GGA-PBE gives the (110) surface plane of TaP (tantalum phosphide) (I41md, tetragonal) (7.1 Å film) a γ_surf of 2.30 J/m2.

LDA predicts that a (11-20)-oriented Al2Ga2N3P surface (P3m1, trigonal) (5.0 Å film) has an electron affinity (EA) of 4.31 eV.

GGA-PBE predicts that a neutral Cu-on-Al antisite in Al2CoCu (P4/mmm, tetragonal) (32-atom cell) has a density of states within about 0.4 eV of the Fermi energy of 0.445 states/eV per atom.

GGA-PBEsol gives a sheet of Sn3Ge3H2 a density of states within about 0.2 eV of the Fermi energy of 0.049 states/eV per atom.